Computed values

formula, system, functional, remark, result
Ba-substituted perovskite SrTiO₃ (1 Ba on Sr sites per 4 formula units), "(110) film at -2% biaxial strain, space group Pmm2, pseudocubic axes a ≤ b, single domain at 0 K and fixed strain", DFT-PBEsol, "the same calculation in r2SCAN+rVV10 missed its lab check; functionals disagree on how polar it is; for one orientation of the dopants; seems to include a switch that may be irreversible; the cell is polar, so this may be a frozen ferroelectric's response; omits the quantum motion that keeps real SrTiO3 non-polar", "secant permittivity along the film normal between ±1 MV/cm 361; change in out-of-plane polarization from 0 to 1 MV/cm, for the stiffer sign of the field 8.48 μC/cm2; out-of-plane W_st at 1 MV/cm (stiffer field polarity) 4.12 J/cm³"
periodic (001) heterostructure of rutile-structured TiO₂ and SiO₂, "1 and 3 cation planes in turn, stress-free, space group Cmmm, the ideal rutile cell's axes a ≤ b, single domain at 0 K and fixed strain", DFT-PBEsol, the same calculation in r2SCAN+rVV10 missed its lab check; undoped rutile TiO2 comes out much too soft, dielectric constant perpendicular to the layers from a finite difference between ±1 MV/cm 16.6; out-of-plane ΔP at E = 1 MV/cm 1.38 μC/cm2; energy-storage density W at E = 1 MV/cm (E ⊥ layers) 0.69 J/cm³
perovskite PbTiO3, "(001) film at -3% biaxial strain, space group P4mm, pseudocubic axes a ≤ b, single domain at 0 K and fixed strain", r²SCAN+rVV10 with PBEsol's Born charges and ε∞, "this method missed its lab check; functionals give different forms of the perovskite cell; the cell is polar, so this may be a frozen ferroelectric's response", "secant permittivity along the film normal between ±1 MV/cm 22.5; change in out-of-plane polarization from 0 to 1 MV/cm, for the stiffer sign of the field 1.88 μC/cm2; out-of-plane W_st at 1 MV/cm (stiffer field polarity) 0.96 J/cm³"
rutile TiO2, "(110) film at -1% biaxial strain, space group Cmmm, the ideal rutile cell's axes a ≤ b, single domain at 0 K and fixed strain", DFT (LDA), the same calculation in r2SCAN+rVV10 missed its lab check; its symmetry isn't settled; undoped rutile TiO2 comes out much too soft, secant permittivity along the film normal between ±1 MV/cm 202; induced polarization along the film normal at E = 1 MV/cm 17.84 μC/cm2; electrostatic energy density stored at 1 MV/cm along the film normal 7.35 J/cm³
zirconium-alloyed rutile TiO₂ containing 1 Zr in place of Ti per 8 formula units, "(101) film coherently strained to IrO₂, space group P1̄, ideal rutile axes, single domain, T = 0 K, constant strain", DFT (LDA), the same calculation in r2SCAN+rVV10 missed its lab check; for one orientation of the dopants; its symmetry isn't settled; undoped rutile TiO2 comes out much too soft, secant permittivity along the film normal between ±1 MV/cm 231; induced polarization along the film normal at E = 1 MV/cm 20.41 μC/cm2; electrostatic energy density stored at 1 MV/cm along the film normal 7.73 J/cm³
rutile-structured TiO₂ with Ti-site co-substitution of 1 Ga and 1 V per 8-f.u. supercell, "lowest-energy configuration found, relaxed to zero stress, space group P1, ideal rutile axes with a ≤ b, single domain at 0 K and constant strain", DFT (LDA), "the same calculation in r2SCAN+rVV10 missed its lab check; the cell is polar, so this may be a frozen ferroelectric's response; undoped rutile TiO2 comes out much too soft", dielectric constant along c between fields of ±1 MV/cm 71.2; change in c-axis polarization on applying 1 MV/cm along c with the stiffer polarity 6.19 μC/cm2; stored energy density at 1 MV/cm along c (stiffer field polarity) 3.08 J/cm³; field-induced polarization at 1 MV/cm along c (softer field polarity) 6.24 μC/cm2; capacitive energy density at a c-axis field of 1 MV/cm (dielectrically softer polarity) 3.11 J/cm³
perovskite phase of BaZrO₃, "(001) film at +2% biaxial strain, space group Fmmm, pseudocubic axes a ≤ b, single domain at 0 K and fixed strain", r²SCAN+rVV10 with PBEsol's Born charges and ε∞, not checked against measurements, secant permittivity along the film normal between ±1 MV/cm 39.1; induced polarization along the film normal at E = 1 MV/cm 3.37 μC/cm2; electrostatic energy density stored at 1 MV/cm along the film normal 1.69 J/cm³
"Al-substituted rutile TiO₂ (16-f.u. supercell, 4 Al_Ti, 2 oxygen vacancies)", "lowest arrangement found, stress-free, space group C2/m, the ideal rutile cell's axes a ≤ b, single domain at 0 K and fixed strain", DFT (LDA), the same calculation in r2SCAN+rVV10 missed its lab check; undoped rutile TiO2 comes out much too soft, dielectric constant along c between fields of ±1 MV/cm 46.7; ΔP_c at 1 MV/cm 4.05 μC/cm2; energy-storage density W at E = 1 MV/cm (E ∥ c) 2.01 J/cm³
Y/Nb-substituted SrTiO₃ in the perovskite structure (1 Ti-site Y and 1 Ti-site Nb per 8 f.u.), "most favorable arrangement found, cell and ions relaxed, space group P1, pseudo-cubic axes with a ≤ b ≤ c, monodomain fixed-strain response at 0 K", r²SCAN+rVV10 with PBEsol's Born charges and ε∞, "this method missed its lab check; the field probably drives it into or near another form; the cell is polar, so this may be a frozen ferroelectric's response; omits the quantum motion that keeps real SrTiO3 non-polar", "large-signal permittivity along b over ±1 MV/cm 150; polarization change ΔP along b under a field of 1 MV/cm applied in the stiffer sense 4.52 μC/cm2; volumetric capacitive energy density at 1 MV cm⁻¹ along b, for the field sign giving the smaller induced polarization 2.10 J/cm³; electric-field-induced polarisation under 1 MV/cm in the more polarisable sense of the b axis 21.91 μC/cm2; W_st (1 MV/cm, E ∥ b, softer sense) 12.44 J/cm³"
perovskite SrHfO₃ with 2 substitutional Y_Hf and 1 V_O in 8 formula units, "lowest-energy config. found, stress = 0, SG Pm, pseudocubic a ≤ b ≤ c, single domain, 0 K, const. strain", DFT-PBEsol, not checked against measurements, "ΔD/(ε_0 ΔE) along a between E = ±1 MV/cm 35.5; induced polarization P_ind (1 MV/cm, E ∥ a) 3.05 μC/cm2; stored energy density at 1 MV/cm along a 1.53 J/cm³"
hafnium-alloyed rutile TiO₂ containing 1 Hf in place of Ti per 8 formula units, "monodomain P1 film, (101) orientation, epitaxially clamped to MoO₂, axes of the rutile aristotype, constant-strain response at 0 K", DFT (LDA), "the same calculation in r2SCAN+rVV10 missed its lab check; for one orientation of the dopants; the cell is polar, so this may be a frozen ferroelectric's response; undoped rutile TiO2 comes out much too soft", "secant permittivity along the film normal between ±1 MV/cm 154; change in out-of-plane polarization from 0 to 1 MV/cm, for the stiffer sign of the field 13.01 μC/cm2; out-of-plane W_st at 1 MV/cm (stiffer field polarity) 6.41 J/cm³"
perovskite CaTiO₃ with 2 N substituting for O and 1 O vacancy per 8 formula units, "most favorable arrangement found, cell and ions relaxed, space group P1, pseudo-cubic axes with a ≤ b ≤ c, monodomain fixed-strain response at 0 K", DFT-PBEsol, "the same calculation in r2SCAN+rVV10 missed its lab check; seems to include a switch that may be irreversible; the cell is polar, so this may be a frozen ferroelectric's response; r2SCAN+rVV10 overestimates undoped CaTiO3's permittivity", dielectric constant along c between fields of ±1 MV/cm 147; change in c-axis polarization on applying 1 MV/cm along c with the stiffer polarity 8.20 μC/cm2; stored energy density at 1 MV/cm along c (stiffer field polarity) 3.55 J/cm³; field-induced polarization at 1 MV/cm along c (softer field polarity) 17.60 μC/cm2; capacitive energy density at a c-axis field of 1 MV/cm (dielectrically softer polarity) 4.77 J/cm³
anatase TiO2 with 2 Sc for Ti and 2 interstitial H in 8 formula units, "lowest arrangement found, stress-free, space group P-1, the ideal anatase cell's axes a ≤ b, single domain at 0 K and fixed strain", DFT-PBEsol, the same calculation in r2SCAN+rVV10 missed its lab check, "ΔD/(ε_0 ΔE) along a between E = ±1 MV/cm 50.3; induced polarization P_ind (1 MV/cm, E ∥ a) 4.37 μC/cm2; stored energy density at 1 MV/cm along a 2.17 J/cm³"
perovskite BaTiO3 with 5 Zr for Ti in 8 formula units, "one quasi-random cell, stress-free, space group Pm, pseudocubic axes a ≤ b ≤ c, single domain at 0 K and fixed strain", DFT (LDA), "not checked against measurements; functionals give different space groups; the cell is polar, so this may be a frozen ferroelectric's response", "ΔD/(ε_0 ΔE) along a between E = ±1 MV/cm 77.9; induced polarization P_ind (1 MV/cm, E ∥ a) 6.81 μC/cm2; stored energy density at 1 MV/cm along a 3.34 J/cm³"
anatase TiO2 with 2 Al for Ti and 2 interstitial Li in 8 formula units, "lowest arrangement found, stress-free, space group P-4m2, the ideal anatase cell's axes a ≤ b, single domain at 0 K and fixed strain", DFT-PBEsol, the same calculation in r2SCAN+rVV10 missed its lab check, large-signal permittivity along b over ±1 MV/cm 79.2; field-induced polarization along b at 1 MV/cm 6.92 μC/cm2; stored energy density at 1 MV/cm along the b axis 2.88 J/cm³
Ca-substituted perovskite SrZrO₃ (4 Ca on Sr sites per 8 formula units), "one quasi-random cell, stress-free, space group Pm, pseudocubic axes a ≤ b ≤ c, single domain at 0 K and fixed strain", r²SCAN+rVV10 with PBEsol's Born charges and ε∞, "not checked against measurements; the perovskite cell's tilts and polarity may come from its cation order; the cell is polar, so this may be a frozen ferroelectric's response", "ΔD/(ε_0 ΔE) along a between E = ±1 MV/cm 42.8; induced polarization P_ind (1 MV/cm, E ∥ a) 3.70 μC/cm2; stored energy density at 1 MV/cm along a 1.83 J/cm³"
anatase TiO2 with 2 Sc for Ti and 1 W for Ti in 8 formula units, "lowest arrangement found, stress-free, space group P1, the ideal anatase cell's axes a ≤ b, single domain at 0 K and fixed strain", DFT-PBEsol, "the same calculation in r2SCAN+rVV10 missed its lab check; functionals disagree on whether it's polar; seems to include a switch that may be irreversible; the cell is polar, so this may be a frozen ferroelectric's response", ΔD/(ε_0 ΔE) along a between E = ±1 MV/cm 86.0; induced polarization along the a axis at 1 MV/cm for the stiffer field polarity 5.41 μC/cm2; volumetric energy density on charging to 1 MV cm⁻¹ in the dielectrically stiffer sense along a 2.38 J/cm³; induced dipole moment per unit volume along a at 1 MV/cm (softer bias polarity) 9.64 μC/cm2; stored energy density at 1 MV/cm along a (softer field polarity) 2.60 J/cm³
Ga-doped rutile TiO₂ with 2 Ga replacing Ti and 1 O vacancy per 8 formula units, "lowest-energy config. found, (110) film, -2% biaxial strain, SG Cm, ideal rutile axes a ≤ b, single-domain, 0 K, const. strain", DFT (LDA), "the same calculation in r2SCAN+rVV10 missed its lab check; for one orientation of the dopants; the cell is polar, so this may be a frozen ferroelectric's response; undoped rutile TiO2 comes out much too soft", "secant permittivity along the film normal between ±1 MV/cm 109; change in out-of-plane polarization from 0 to 1 MV/cm, for the stiffer sign of the field 9.10 μC/cm2; out-of-plane W_st at 1 MV/cm (stiffer field polarity) 4.01 J/cm³"
perovskite BaTiO3 with 1 Ge for Ti in 8 formula units, "stress-free, space group R3m, pseudocubic axes a ≤ b ≤ c, single domain at 0 K and fixed strain", DFT (LDA), "the same calculation in r2SCAN+rVV10 missed its lab check; seems to include a switch that may be irreversible; the cell is polar, so this may be a frozen ferroelectric's response", dielectric constant along c between fields of ±1 MV/cm 206; change in c-axis polarization on applying 1 MV/cm along c with the stiffer polarity 6.70 μC/cm2; stored energy density at 1 MV/cm along c (stiffer field polarity) 3.00 J/cm³; field-induced polarization at 1 MV/cm along c (softer field polarity) 29.52 μC/cm2; capacitive energy density at a c-axis field of 1 MV/cm (dielectrically softer polarity) 3.66 J/cm³
anatase cell of 8 TiO₂ units with yttrium replacing 2 of the titanium atoms and 2 H in the interstices, "most stable configuration found, cell and ions fully relaxed, P1 symmetry, ideal anatase axes (a ≤ b), single-domain response at fixed strain, T = 0 K", DFT-PBEsol, the same calculation in r2SCAN+rVV10 missed its lab check; the anatase cell is partly reconstructed, ΔD/(ε_0 ΔE) along a between E = ±1 MV/cm 53.5; induced polarization along the a axis at 1 MV/cm for the stiffer field polarity 4.63 μC/cm2; volumetric energy density on charging to 1 MV cm⁻¹ in the dielectrically stiffer sense along a 2.31 J/cm³; induced dipole moment per unit volume along a at 1 MV/cm (softer bias polarity) 4.67 μC/cm2; stored energy density at 1 MV/cm along a (softer field polarity) 2.33 J/cm³
periodic (100) heterostructure of rutile-structured TiO₂ and GeO₂, "1 and 1 cation planes in turn, stress-free, space group Cmmm, the ideal rutile cell's axes, single domain at 0 K and fixed strain", DFT (LDA), the same calculation in r2SCAN+rVV10 missed its lab check; undoped rutile TiO2 comes out much too soft, dielectric constant perpendicular to the layers from a finite difference between ±1 MV/cm 28.4; out-of-plane ΔP at E = 1 MV/cm 2.43 μC/cm2; energy-storage density W at E = 1 MV/cm (E ⊥ layers) 1.21 J/cm³
anatase TiO₂ supercell of 8 formula units with 2 In and 2 Sb substituting for Ti, "most stable configuration found, cell and ions fully relaxed, P2221 symmetry, ideal anatase axes (a ≤ b), single-domain response at fixed strain, T = 0 K", DFT-PBEsol, the same calculation in r2SCAN+rVV10 missed its lab check, large-signal permittivity along b over ±1 MV/cm 21.6; field-induced polarization along b at 1 MV/cm 1.82 μC/cm2; stored energy density at 1 MV/cm along the b axis 0.91 J/cm³
rutile-structured TiO₂, "(111) film strained 50% of the way to the lattice of SnO2, space group Cc, the ideal rutile cell's axes a ≤ b, single domain at 0 K and fixed strain", DFT-PBEsol, "the same calculation in r2SCAN+rVV10 missed its lab check; the cell is polar, so this may be a frozen ferroelectric's response; undoped rutile TiO2 comes out much too soft", "secant permittivity along the film normal between ±1 MV/cm 283; change in out-of-plane polarization from 0 to 1 MV/cm, for the stiffer sign of the field 21.53 μC/cm2; out-of-plane W_st at 1 MV/cm (stiffer field polarity) 9.00 J/cm³"
Y/Nb-substituted CaTiO₃ in the perovskite structure (1 Ti-site Y and 1 Ti-site Nb per 8 f.u.), "most favorable arrangement found, cell and ions relaxed, space group P1, pseudo-cubic axes with a ≤ b ≤ c, monodomain fixed-strain response at 0 K", r²SCAN+rVV10 with PBEsol's Born charges and ε∞, "this method missed its lab check; seems to include a switch that may be irreversible; the cell is polar, so this may be a frozen ferroelectric's response; r2SCAN+rVV10 overestimates undoped CaTiO3's permittivity", ΔD/(ε_0 ΔE) along a between E = ±1 MV/cm 163; induced polarization along the a axis at 1 MV/cm for the stiffer field polarity 8.12 μC/cm2; volumetric energy density on charging to 1 MV cm⁻¹ in the dielectrically stiffer sense along a 3.33 J/cm³; induced dipole moment per unit volume along a at 1 MV/cm (softer bias polarity) 20.60 μC/cm2; stored energy density at 1 MV/cm along a (softer field polarity) 8.50 J/cm³
Al/Nb-substituted SrTiO₃ in the perovskite structure (1 Ti-site Al and 1 Ti-site Nb per 8 f.u.), "lowest-energy config. found, stress = 0, SG Pm, pseudocubic a ≤ b ≤ c, single domain, 0 K, const. strain", r²SCAN+rVV10 with PBEsol's Born charges and ε∞, "this method missed its lab check; the cell is polar, so this may be a frozen ferroelectric's response; omits the quantum motion that keeps real SrTiO3 non-polar", dielectric constant along c between fields of ±1 MV/cm 148; ΔP_c at 1 MV/cm 13.03 μC/cm2; energy-storage density W at E = 1 MV/cm (E ∥ c) 4.79 J/cm³
a (001) superlattice of rock-salt MgO and BeO, "4 and 2 cation planes in turn, stress-free, space group Pmn21, pseudocubic axes a ≤ b, single domain at 0 K and fixed strain", DFT (LDA), "not checked against measurements; the rock-salt cell is probably only metastable; r2SCAN+rVV10 misses the rise in permittivity seen in real (Be,Mg)O films", dielectric constant perpendicular to the layers from a finite difference between ±1 MV/cm 11.3; out-of-plane ΔP at E = 1 MV/cm 0.91 μC/cm2; energy-storage density W at E = 1 MV/cm (E ⊥ layers) 0.45 J/cm³
perovskite SrZrO3, "(001) film at -1% biaxial strain, space group P21/m, pseudocubic axes a ≤ b, single domain at 0 K and fixed strain", r²SCAN+rVV10 with PBEsol's Born charges and ε∞, not checked against measurements, secant permittivity along the film normal between ±1 MV/cm 36.4; induced polarization along the film normal at E = 1 MV/cm 3.13 μC/cm2; electrostatic energy density stored at 1 MV/cm along the film normal 1.55 J/cm³
periodic (100) heterostructure of rutile-structured TiO₂ and GeO₂, "1/3 cation-layer stacking, stress-free P2/m structure, axes of ideal rutile, monodomain, clamped-cell response at 0 K", DFT (LDA), the same calculation in r2SCAN+rVV10 missed its lab check; undoped rutile TiO2 comes out much too soft, dielectric constant perpendicular to the layers from a finite difference between ±1 MV/cm 18.9; out-of-plane ΔP at E = 1 MV/cm 1.58 μC/cm2; energy-storage density W at E = 1 MV/cm (E ⊥ layers) 0.79 J/cm³
anatase TiO₂:Hf (6 Hf_Ti per 8 f.u.), "single SQS, relaxed to zero stress, space group C2/m, ideal anatase axes with a ≤ b, single domain at 0 K and constant strain", DFT (LDA), the same calculation in r2SCAN+rVV10 missed its lab check, "ΔD/(ε_0 ΔE) along a between E = ±1 MV/cm 20.7; induced polarization P_ind (1 MV/cm, E ∥ a) 1.74 μC/cm2; stored energy density at 1 MV/cm along a 0.87 J/cm³"
anatase TiO2 with 1 In for Ti and 1 interstitial Li in 8 formula units, "lowest arrangement found, stress-free, space group Cm, the ideal anatase cell's axes a ≤ b, single domain at 0 K and fixed strain", r²SCAN+rVV10 with PBEsol's Born charges and ε∞, "this method missed its lab check; the cell is polar, so this may be a frozen ferroelectric's response", large-signal permittivity along b over ±1 MV/cm 90.1; field-induced polarization along b at 1 MV/cm 7.89 μC/cm2; stored energy density at 1 MV/cm along the b axis 3.47 J/cm³
Mg-doped rutile TiO₂ with 1 Mg replacing Ti and 1 O vacancy per 8 formula units, "lowest-energy config. found, (110) film, 0% biaxial strain, SG Cm, ideal rutile axes a ≤ b, single-domain, 0 K, const. strain", DFT-PBEsol, "the same calculation in r2SCAN+rVV10 missed its lab check; for one orientation of the dopants; the cell is polar, so this may be a frozen ferroelectric's response; undoped rutile TiO2 comes out much too soft", "secant permittivity along the film normal between ±1 MV/cm 81.9; change in out-of-plane polarization from 0 to 1 MV/cm, for the stiffer sign of the field 5.73 μC/cm2; out-of-plane W_st at 1 MV/cm (stiffer field polarity) 2.73 J/cm³"
rutile TiO₂ with 1 Ti replaced by La and 1 interstitial hydrogen in a supercell of 16 formula units, "lowest-energy configuration found, relaxed to zero stress, space group P1, ideal rutile axes with a ≤ b, single domain at 0 K and constant strain", DFT-PBEsol, "the same calculation in r2SCAN+rVV10 missed its lab check; the rutile cell is partly reconstructed; the rutile cell can't hold a distortion that may lower it; seems to include a switch that may be irreversible; the cell is polar, so this may be a frozen ferroelectric's response; undoped rutile TiO2 comes out much too soft", dielectric constant along c between fields of ±1 MV/cm 350; change in c-axis polarization on applying 1 MV/cm along c with the stiffer polarity 18.17 μC/cm2; stored energy density at 1 MV/cm along c (stiffer field polarity) 7.41 J/cm³; field-induced polarization at 1 MV/cm along c (softer field polarity) 43.55 μC/cm2; capacitive energy density at a c-axis field of 1 MV/cm (dielectrically softer polarity) 18.31 J/cm³